According to LAK on r²SCAN geometries, a Zn atom (bonded to 6 O at 1.95 to 2.39 Å) in gallium zinc oxide (amorphous, 5 Ga per 1 Zn) (defect-free, melt-quenched sample 5) (remark: such values missed their lab check; a learned potential made the glass) has an electric quadrupole interaction constant C_Q(⁶⁷Zn) of 13.2 MHz. At the RPBE//rev-vdW-DF2 level, the reaction Rh(cyclo[CCH2CH2CHCHCH2CH2CH])(Cp)* → Rh(Cp)* + cyclo[CCH2CH2CHCHCH2CH2CH]* on Rh(100) (remark: an adsorbate's ring lies on the surface, and has nearly left its metal; the barrier may be too low, as DFT didn't follow the whole path; the barrier may be far too high, as the path may not begin at the reactant's lowest pose) shows a forward barrier E_a,fwd, referenced to the adsorbed reactant of 0.98 eV. According to RPBE//r²SCAN+rVV10, the etch step (*Si)3Si(OCH3) + HCl(g) → (*Si)2SiCl(OCH3) + *SiH (HCl breaking the Si-Si back bond) on Si(111) surface with each topmost Si atom bonded to one H atom (cell area 1.15 nm²) (remark: r2SCAN+rVV10 missed its lab check on barriers) has an E_a (from the adsorbed state) of 2.01 eV, a barrier height relative to the separated reactants of 1.97 eV and a reverse activation energy of 1.45 eV. At the DD-r²SCAN level, a pair made of substitutional La on the Zr site and a vacant O site in HZO (#7) (1Hf+2Zr-coordinated O site (mean 2.11 Å), net spin polarization 0 μB in the -1 charge state and 1 μB in the -2 charge state) (remark: one charge is never the lowest (negative U)) shows a charge-state transition level (-1/-2) referenced to the VBM of 5.65 eV and a charge-state transition level (-1/-2) under the CBM of 0.68 eV. According to LAK ΔSCF on r²SCAN geometries, a Hf atom (bonded to 6 O at 2.01 to 2.23 Å; 2.1 Å from the defect's centre; 3.1 Å into the orthorhombic Hf0.5Zr0.5O2 from the electrode's outer plane that the polarization points away from) at an O vacancy (1.4 Å outside the electrode's outer plane that the polarization points away from) in a stack of slab of orthorhombic Hf0.5Zr0.5O2 between the (001) faces of two tungsten electrodes, with a further 6.0 O atoms per square nanometre (remark: atoms' shifts narrowly missed their lab check; one small model of the interface; the stack has a lower, rebuilt form; atoms move off their sites; the defect has rebonded away from its first site; the frozen core made Hf's shifts 21% too large in test molecules) has a defect-induced shift in the Hf 4f binding energy of the same atom of -0.23 eV. According to r²SCAN on HSE06 geometries, an Ag interstitial in monoclinic hafnia (charge +2, spin 1/2, about Ci symmetry, nucleus: O with 3 Hf at 2.03 to 2.14 Å, 4.74 Å from the atom with the most spin, mean of 2 alike) has a ¹⁷O quadrupole coupling constant of 0.56 MHz and an integrated spin magnetization in the atom's Voronoi volume of 0.010 electrons. At the rev-vdW-DF2 level, the band of the Si-O stretch of OH bonded to Si (mixed with the bend of OH bonded to Si; motion of the slab's own bonds; one mode per cell) at the reacting site before the step O-MoCl3(OH)* + H2O → O-MoCl2(OH)2* + HCl (earlier: MoCl5 binds at O-H and loses Cl as HCl, then H2O replaces the grafted group's Cl with OH, releasing HCl) on alpha-cristobalite SiO2 (101) surface carrying 4.9 × 10¹⁴ single silanols/cm² (1.6 nm² surface cell) shows an average length of the stretching bonds of 1.636 Å. At the r2SCAN level, an O atom (bonded to 1 In and 3 Zn; 3.73 Å from the defect) at interstitial H (charge -1; as H on metal; nearest metals Zn at 1.7 Å, Zn at 1.7 Å, Zn at 1.9 Å, Zn at 3.1 Å and Zn at 3.2 Å) in indium zinc oxide (amorphous, 1 In per 5 Zn) (remark: not checked against measurements; a learned potential made the glass; usually not the lowest form at this charge; without the cell's charged background, about 0.2 eV higher per unit of positive charge; with the core hole its sign may differ) shows an O 1s binding energy shift in the initial-state approximation, relative to the O mean in the pristine film of 0.17 eV and an initial-state ΔBE(O 1s) vs. the same atom without the defect of 0.12 eV. According to HSE06 on r²SCAN+rVV10 geometries, boron nitride (#194) (layered hexagonal form, [2-1-10] tension, lateral stresses zero) (remark: past the first instability in r2SCAN+rVV10; on a coarse k-mesh that may miss the band edges) has an E_g at the r2SCAN+rVV10 peak stress of 2.29 eV. At the HSE06-D3(BJ)//r²SCAN+rVV10 with a ωB97M-V cluster correction level, the etch step (*Ge)(*GeH)2Ge• + CHF3(g) → (*Ge)(*GeH)2GeF + CHF2(g) (the dangling bond taking F from CHF3) on Ge(110) surface with each topmost Ge atom bonded to one H atom (cell area 1.36 nm²) (remark: not checked against measurements) shows an adsorption energy ΔE_ads of the unreacted species (more negative = more strongly bound) of -0.15 eV, a reaction energy ΔE_r (free reactants → free products) of 0.68 eV, a final-state energy relative to the separated reactants (products still adsorbed) of 0.55 eV and an energy required to desorb the volatile reaction product of 0.13 eV. According to RPBE on rescaled r²SCAN geometries, the Al-F complex (substitutional Al and off-center substitutional F on two Ru sites) in ruthenium metal (#194) (96-site supercell, pair separation 3.60 Å, lattice-site separation 4.27 Å, 3 common host neighbors, F coordinated by 3 Ru) (remark: the same calculation in r2SCAN missed its lab check on indium's pairs in Cu and Ag; may include binding to the vacancy beside F; the interaction reaches far, so further shells and periodic images may matter) has an E_b (positive if bound) of -0.105 eV. According to DD-PBE0 on HSE06 geometries, a pair made of substitutional Ga on the Zr site and a vacant O site in monoclinic zirconium dioxide (#14) (charge -2, spin 1/2, on the O site with 3 Zr at a mean 2.09 Å, about C1 symmetry, nucleus: Zr with 7 O at 2.09 to 2.27 Å, 3.36 Å from the atom with the most spin) (remark: hardly checked against measurements for such a metal; the orbital term is left out, and may be large; the isotropic part lacks core polarization) has a ⁹¹Zr dipolar hyperfine term T (A∥ = a_iso + 2T) of -3.28 MHz.